- In<sub>2</sub>AlP<sub>3</sub>(010) in Imm2, 18.2 Å film: RPBE (remark: doubtful: it includes the strain energy of another functional's geometry) γ<sub>surf</sub> 0.51 J/m²
- GeSc2SeTe3 in Imm2, (100) surface, 11.4 Å film: MACE-MPA-0 (machine-learned potential) γ<sub>surf</sub> 0.12 J/m²
- strontium nitride fluoride(11-20) in R-3m, 3.8 Å film: AM05 (remark: doubtful: it includes the strain energy of another functional's geometry) γ<sub>surf</sub> 0.84 J/m²
- Al<sub>4</sub>P<sub>2</sub>AsSb(010) in Cm, 10.1 Å film: GGA-PBE γ<sub>surf</sub> 0.64 J/m²
- Cd2PCl in R3m, (11-20) surface, 6.5 Å film: MACE-MPA-0 (machine-learned potential) γ<sub>surf</sub> 0.19 J/m²
- aluminium antimonide(110) in F-43m, 6.6 Å film: GGA-PBE γ<sub>surf</sub> 0.57 J/m²
- rock-salt YN in Fm-3m, (001) surface, 12.1 Å film: r2SCAN meta-GGA γ<sub>surf</sub> 1.14 J/m²
- VWN2 in Imm2, (100) surface, 5.7 Å film: GGA-PBE γ<sub>surf</sub> 2.58 J/m²
- TaTiSi2 in Cmmm, (010) surface, 11.4 Å film: GGA-PBEsol (remark: doubtful: it includes the strain energy of another functional's geometry) γ<sub>surf</sub> 1.53 J/m²
- PbSn<sub>4</sub>Se<sub>5</sub>(100) in I4/mmm, 6.5 Å film: DFT-LDA (remark: doubtful: it includes the strain energy of another functional's geometry) γ<sub>surf</sub> 0.62 J/m²
- NiAuSn<sub>8</sub>(010) in C222, 11.6 Å film: GGA-PBE γ<sub>surf</sub> 0.31 J/m²
- PbSiO<sub>4</sub>(100) in Pmn2<sub>1</sub>, 6.0 Å film: GGA-PBE (remark: doubtful: it includes the strain energy of another functional's geometry) γ<sub>surf</sub> -0.08 J/m²
- TaMoC2 in P-6m2, (11-20) surface, 7.3 Å film: DFT-LDA γ<sub>surf</sub> 3.49 J/m²
- Ba2Bi3 in Immm, (010) surface, 7.8 Å film: GGA-PBEsol γ<sub>surf</sub> 0.55 J/m²
- W<sub>4</sub>Re(100) in C2/m, 12.9 Å film: EAM (force field) γ<sub>surf</sub> 2.92 J/m²
- InAl<sub>2</sub>(10-10) in P-3m1, 13.3 Å film: GGA-PBEsol γ<sub>surf</sub> 0.48 J/m²
- PdNi(10-10) in R-3m, 3.8 Å film: MACE-MPA-0 (machine-learned potential) γ<sub>surf</sub> 1.64 J/m²
- cubic cadmium(II) selenide(110) in F-43m, 8.6 Å film: PET-OMat-S (machine-learned potential) γ<sub>surf</sub> 0.26 J/m²
- B33 ZrNi in Cmcm, (010) surface, 9.9 Å film: EAM (force field) γ<sub>surf</sub> 2.03 J/m²
- CsRbF<sub>2</sub>(11-20) in R-3m, 6.3 Å film: GGA-PBE γ<sub>surf</sub> 0.29 J/m²
- baddeleyite-type titanium(IV) oxide(001) in P2<sub>1</sub>/c, 10.0 Å film: SevenNet-0 (machine-learned potential) γ<sub>surf</sub> 0.61 J/m²; vs experimental value: TiO2 (rutile, P42/mnm): mean surface energy 2.2 J/m² (calorimetry)
- hafnium titanate(001) in P2<sub>1</sub>, 15.1 Å film: GGA-PBE (remark: doubtful: it includes the strain energy of another functional's geometry) γ<sub>surf</sub> 2.48 J/m²
- indium metal(001) in I4/mmm, 20.2 Å film: r2SCAN meta-GGA γ<sub>surf</sub> 0.39 J/m²; vs experimental value: In (I4/mmm): mean surface energy 0.63 J/m² (generally measured just below melting point)
- α-NiS in P63/mmc, (11-20) surface, 3.4 Å film: PET-OMAD-S (machine-learned potential) γ<sub>surf</sub> 0.24 J/m²
- PdSeS(100) in Pca2<sub>1</sub>, 5.7 Å film: GGA-PBEsol γ<sub>surf</sub> 0.79 J/m²
- MgZnSe<sub>2</sub>(10-10) in P6<sub>3</sub>mc, 10.8 Å film: MACE-MPA-0 (machine-learned potential) γ<sub>surf</sub> 0.44 J/m²
- Fe<sub>2</sub>CoNiB<sub>2</sub>(110) in Fmm2, 7.1 Å film: r2SCAN meta-GGA (remark: doubtful: it includes the strain energy of another functional's geometry) γ<sub>surf</sub> 2.44 J/m²
- B<sub>2</sub>PSb(11-20) in P3m1, 8.7 Å film: r2SCAN meta-GGA (remark: doubtful: it includes the strain energy of another functional's geometry) γ<sub>surf</sub> 0.88 J/m²
- Al3PAsSb in Imm2, (010) surface, 6.2 Å film: GGA-PBE γ<sub>surf</sub> 0.70 J/m²
- RbNaHI(110) in P4mm, 12.3 Å film: GGA-PBE γ<sub>surf</sub> 0.07 J/m²
- AgCrS2 in R3m, (11-20) surface, 3.5 Å film: GGA-PBEsol γ<sub>surf</sub> 0.52 J/m²
- Hf<sub>4</sub>CN<sub>2</sub>(100) in I4/mmm, 11.2 Å film: r2SCAN meta-GGA (remark: doubtful: it includes the strain energy of another functional's geometry) γ<sub>surf</sub> 1.72 J/m²